First-principles data

At the HSE06 level, Si on Hf's site in monoclinic HfO2 in P21/c (in its lowest form at each charge) (remark: the supercell may bias an open shell's anisotropy; it may have changed its form; not checked against measurements) shows a CTL (+1/0) referenced to the valence band edge, -2% in-plane biaxial strain on (001) of 0.765 eV.
According to HSE06, a Ru-on-Zn substitution in zincite (zinc monoxide) (global-minimum configuration found for each charge state) (remark: it may have changed its form; not checked against measurements) has a CTL (+1/0) referenced to the valence band edge, -2% in-plane biaxial strain on (001) of 2.128 eV.
According to HSE06, interstitial H in monoclinic ZrO2 in P21/c (in its lowest form at each charge) (remark: it may have changed its form; not checked against measurements) has a CTL (+1/-1) referenced to the valence band edge, -2% in-plane biaxial strain on (001) of 4.084 eV.
At the HSE06 level, a pair made of a F-on-C substitution and a C antisite on the Si site in 4H-carborundum (global-minimum configuration found for each charge state) (remark: a charge isn't stable at this strain; not checked against measurements) shows a CTL (+1/0) referenced to the valence band edge, -2% in-plane biaxial strain on (001) of 1.645 eV.
According to HSE06, Mn on Ti's site in anatase TiO2 in I41/amd (in its lowest form at each charge) (remark: the supercell may bias an open shell's anisotropy; a doubtful electronic state; it may have changed its form; not checked against measurements) has a CTL (0/-1) referenced to the valence band edge, -2% in-plane biaxial strain on (001) of 2.491 eV.
According to HSE06, interstitial Au in wurtzite GaN in P63mc (in its lowest form at each charge) (remark: a charge isn't stable at this strain; not checked against measurements) has a CTL (+2/+1) referenced to the valence band edge, -2% in-plane biaxial strain on (001) of -0.248 eV and a Fermi level above EV at which the stable charge state changes between +2 and +1, for the lowest-energy defect orientation at -1% strain under uniaxial stress along [100] of -0.043 eV.
At the HSE06 level, a pair made of H at an interstitial site and a F-on-O substitution in ordered Hf0.5Zr0.5O2 in Pc (ordered alloy, lowest-energy configuration for each charge state) (remark: it may have changed its form; not checked against measurements) shows a CTL (0/-2) referenced to the valence band edge, -2% in-plane biaxial strain on (001) of 5.116 eV.
According to HSE06, a pair made of an In vacancy and a N-on-O substitution in indium gallium zinc oxide (InGaZnO4) in P2/m (ordered cation sublattice, most stable configuration taken separately for each charge state) (remark: depends on the cell's size; the supercell may bias an open shell's anisotropy; it may have changed its form; a charge isn't stable at this strain; not checked against measurements) has a CTL (+2/+1) referenced to the valence band edge, -2% in-plane biaxial strain on (001) of 2.483 eV.
At the HSE06 level, an Ag-on-Si substitution in quartz (silicon(IV) oxide) in P3221 (global-minimum configuration found for each charge state) (remark: the supercell may bias an open shell's anisotropy; a doubtful electronic state; depends on the cell's size; it may have changed its form; not checked against measurements) shows a CTL (0/-1) referenced to the valence band edge, -2% in-plane biaxial strain on (001) of 2.150 eV.
According to HSE06, a N vacancy in beta-trisilicon tetranitride (global-minimum configuration found for each charge state) (remark: the supercell may bias an open shell's anisotropy; a charge isn't stable at this strain; not checked against measurements) has a CTL (+1/0) referenced to the valence band edge, -2% in-plane biaxial strain on (001) of 2.902 eV.
At the HSE06 level, interstitial O in beta-Ga2O3 in C2/m (in its lowest form at each charge) (remark: it may have changed its form; not checked against measurements) shows a CTL (0/-2) referenced to the valence band edge, -2% in-plane biaxial strain on (001) of 3.228 eV and a CTL (0/-2) referenced to the valence band edge, +2% in-plane biaxial strain on (001) of 3.149 eV.
According to HSE06, an Y-on-La substitution in A-type lanthanum sesquioxide (global-minimum configuration found for each charge state) (remark: the supercell may bias an open shell's anisotropy; it may have changed its form; not checked against measurements) has a CTL (+1/0) referenced to the valence band edge, -2% in-plane biaxial strain on (001) of 0.309 eV.